Simulation summary

[r²SCAN] Ca₃Hg₂ in P4/mbm: ΔE_f = -0.51 eV atom⁻¹; vs measured: formation enthalpy = -239 kJ/mol (298 K, Knudsen effusion mass spectrometry)
[r²SCAN] InHf₃N₂ in P6₃/mmc: ΔE_f = -1.40 eV atom⁻¹
[r²SCAN] chalcopyrite ZnSnP2 in I-42d: ΔE_f = -0.28 eV atom⁻¹; vs measured: formation enthalpy = -86.6 kJ/mol
[r²SCAN] MnPdGe in P6̄2m: ΔE_f = -0.40 eV atom⁻¹
[r²SCAN] Ti₂GaGe₃ in Amm2: ΔE_f = -0.45 eV atom⁻¹
[r²SCAN] Li₂AlF₅ in Cmcm: ΔE_f = -3.52 eV atom⁻¹
[r2SCAN+rVV10] PbFCl-type yttrium fluorosulfide: ΔE_f = -3.40 eV atom⁻¹
[r²SCAN] Mo2Ni6P3 in Pmmn: ΔE_f = -0.48 eV atom⁻¹
[r²SCAN] CaNi₂P₂ in I4/mmm: ΔE_f = -0.93 eV atom⁻¹
[r²SCAN] Hf2N in P42/mnm: ΔE_f = -1.37 eV atom⁻¹
[r2SCAN+rVV10] Y₄C₅ in Pbam: ΔE_f = -0.49 eV atom⁻¹
[r²SCAN] Li₂HfF₆ (lithium hexafluorohafnate) in P3̄1m: ΔE_f = -3.71 eV atom⁻¹